| Formula | System | Theory | Remark | Result | measured |
|---|---|---|---|---|---|
| Ru/ZnTe(110) contact | - | r2SCAN with HSE06 band edges | this method failed a lab check: a barrier's change between two contacts on one III–V crystal; this method failed a lab check: a barrier's change between two nitrides or other such compounds on Si or Ge | electron barrier 1.33 eV; hole barrier 0.63 eV | - |
| a-B0.6Hf0.4O1.46N0.16/Si | - | r2SCAN with hybrid band edges | a learned potential made the glass; this method failed its lab check | electron barrier 1.865 eV; hole barrier 3.765 eV | - |
| AgMg(110) on LaGaO3(120) (orthorhombic perovskite structure) | - | r2SCAN+rVV10 with HSE06 band edges | - | electron barrier 2.00 eV | - |
| CoGa3/BP(110) contact | - | r2SCAN with HSE06 band edges | this method failed its lab check | electron barrier 1.52 eV; hole barrier 0.43 eV | - |
| hexagonal WSe2(0001) contacted by hexagonal Nb5N6(0001) | - | r2SCAN+rVV10 with HSE06 band edges | this method failed a lab check: a barrier's change between two metals on one substrate | electron barrier 0.49 eV; hole barrier 0.93 eV | - |
| Pd(111) deposited on β-gallia-structured Ga2O3(010) | - | r2SCAN+rVV10 with HSE06 band edges | - | electron barrier 1.62 eV | Pd on Ga2O3 (β): Schottky barrier for electrons 1.28 eV (single crystal, (010) face, 300 K, C-V) |
| P63/mmc Ti2AlN(10-10) on R-3m SrNiF6(11-20) | - | r2SCAN+rVV10 with HSE06 band edges | this method failed a lab check: a barrier's change between two metals on one substrate | electron barrier 0.49 eV; hole barrier 3.34 eV | - |
| Tb/CdTe(110) contact | - | r2SCAN with HSE06 band edges | this method failed a lab check: a barrier's change between two contacts on one III–V crystal; this method failed a lab check: a barrier's change between two nitrides or other such compounds on Si or Ge; 4f levels left out | electron barrier -0.13 eV; hole barrier 1.38 eV | - |
| VPt2/c-BN(110) contact | - | r2SCAN with HSE06 band edges | this method failed its lab check | electron barrier 3.32 eV; hole barrier 2.46 eV | - |
| orthorhombic BaI2(101) contacted by monoclinic NbTe2(10-1) | - | r2SCAN+rVV10 with HSE06 band edges | this method failed a lab check: a barrier's change between two metals on one substrate | electron barrier 2.48 eV; hole barrier 1.41 eV | - |
| germanium impurity on the Si site at the C49 TiSi2(010)/Si(001) interface | 1.69×10¹⁴ per cm² | hybrid DFT (HSE06) | an idealized interface; the same calculation in r2SCAN failed its lab check | electron barrier 0.54 eV; hole barrier 0.61 eV | - |
| cubic GeTe(100) contacted by tetragonal TaP(001) | - | r2SCAN+rVV10 with HSE06 band edges | this method failed a lab check: a barrier's change between two metals on one substrate | electron barrier 0.22 eV; hole barrier 0.07 eV | - |
| orthorhombic PdS2(001) contacted by hexagonal PtSb(10-10) | - | r2SCAN+rVV10 with HSE06 band edges | this method failed a lab check: a barrier's change between two metals on one substrate | electron barrier 0.33 eV; hole barrier 0.58 eV | - |
| orthorhombic Sr2In2O5(100) contacted by cubic ScSb(100) | - | r2SCAN+rVV10 with HSE06 band edges | this method failed a lab check: a barrier's change between two metals on one substrate | electron barrier 1.84 eV; hole barrier 0.46 eV | - |
| interfacial Sn occupying the Ga site at the Pt(110)/β-Ga2O3(100) contact | 1.89×10¹⁴ per cm² | hybrid DFT (HSE06) | a lone dopant may differ; an idealized interface; the same calculation in r2SCAN failed its lab check on Si and Ge | electron barrier 0.94 eV; hole barrier 3.25 eV | - |
| PtSi on Ge(110) | - | r2SCAN with HSE06 band edges | - | electron barrier 0.62 eV; hole barrier 0.04 eV | - |